First-principles data

With DD-RSH-CAM, we obtain for the point defect O(i) in β-vanadium pentoxide a (+/0) thermodynamic transition level above the valence band edge of 2.91 eV and a (+/0) thermodynamic transition level below the conduction band edge of 0.90 eV.